DFT results

orthorhombic holmium scandium sulfide HoScS3 (space group Pnma) by r²SCAN => shear modulus 39.3 GPa, Young's modulus 102 GPa, Poisson's ratio 0.29, mass per unit volume 4.82 g/cm³, inverse volume compressibility 79.3 GPa, elastic anisotropy (universal index) 0.65
triclinic potassium lanthanum vanadium sulfide KLaVS4 (space group P-1) by r²SCAN+rVV10 => formation energy relative to the convex hull 68 meV/atom, atomization energy per atom 4.88 eV/atom, mass per unit volume 3.26 g/cm³
tetragonal Y-Zn-In compound Y5Zn4In (space group P4/mmm) by r²SCAN => average net Bader charge per Y atom 1.47 e, average net Bader charge per Zn atom -1.48 e, average net Bader charge per In atom -1.44 e
Ba4SiAs4 (space group P42/nmc) by r²SCAN+rVV10 => density-of-states mass of conduction electrons 0.81 m_e, effective density of states at the conduction band edge at 300 K 1.8e+19 cm⁻³, energy offset of the second conduction band from the first 0.36 eV, valence-band hole effective mass 0.89 m_e, m_dh* 1.4 m_e, VB effective density of states at 300 K 4.1e+19 cm⁻³
orthorhombic Tb2TeSe2 (space group Immm) by r²SCAN+rVV10 => electron band mass 0.39 m_e
orthorhombic CaY2Cu2AgIn3 (space group Amm2) by r²SCAN => optical dielectric constant (real part, 633 nm) 0.00, ε_2 at 633 nm 19
tetragonal La-Ir-Al compound LaIr2Al2 (space group P4/nmm) by r²SCAN => resistivity–mean free path product along the worst axis 24.4 ×10⁻¹⁶ Ω m²
tetragonal barium tantalum vanadium oxide Ba2TaVO6 (space group I4/mmm) by r²SCAN+U => ratio of bulk to shear moduli (K/G) 1.63, v_l 6.38 km s⁻¹, speed of sound (transverse waves) 3.71 km s⁻¹, mean sound velocity v_m 4.11 km s⁻¹, T_D 517 K, κ_L,min 1.4 W m-1 K-1
cubic scandium nickel carbide Sc2Ni6C (space group Fm-3m) by r²SCAN => R(450 nm) 48 %, R(550 nm) 49 %, R(633 nm) 54 %, R(650 nm) 55 %
Sc2AgIn (space group P4/mmm) by r²SCAN => ε_2 at 0.5 eV excluding the intraband (Drude) term 14, ε_2 at 0.75 eV excluding the intraband (Drude) term 16, ε_2 at 1 eV excluding the intraband (Drude) term 18, ε_2 at 1.25 eV excluding the intraband (Drude) term 19, ε_2 at 1.5 eV excluding the intraband (Drude) term 16, ε_2 at 2 eV excluding the intraband (Drude) term 14
BaCF (space group C2/m) by r²SCAN+SOC => hole-band spin splitting 0.00 meV, valence-band linear Rashba/Dresselhaus spin-splitting coefficient 0.00 eV Å, spin-orbit-induced spin splitting in the conduction band 0.00 meV, spin-splitting coefficient α for conduction electrons 0.00 eV Å
Ca2TlN (space group Cmcm) by r²SCAN => ⟨ε_2^inter⟩ (800–2500 nm) 13
hexagonal scandium tin germanide Sc6Sn2Ge (space group P-62m) by r²SCAN => average net Bader charge per Sc atom 1.28 e, average net Bader charge per Sn atom -2.45 e, average net Bader charge per Ge atom -2.79 e
orthorhombic ordered Ba0.5Sr0.5Pd (space group Amm2) by r²SCAN => stiffness matrix element C44 18.3 GPa, stiffness matrix element C55 23.4 GPa, stiffness matrix element C66 19.5 GPa
orthorhombic titanium nickel oxide Ti3NiO (space group Cmcm) by r²SCAN => plasma frequency ω_p 3.07 eV, root-mean-square Fermi velocity 2.51 ×10⁵ m/s, product of resistivity and mean free path 14.1 ×10⁻¹⁶ Ω m², minimum plasma frequency 2.75 eV, maximum plasma frequency 3.61 eV, resistivity × MFP along the best axis 10.9 ×10⁻¹⁶ Ω m²
rhombohedral P2TeSe6 (space group R3) by r²SCAN+rVV10 => pressure derivative of the band gap -49.4 meV/GPa, calculated band-gap deformation potential dE_g/d ln V 0.89 eV, calculated logarithmic volume derivative of the minimum direct bandgap 1.26 eV, inverse volume compressibility 18.1 GPa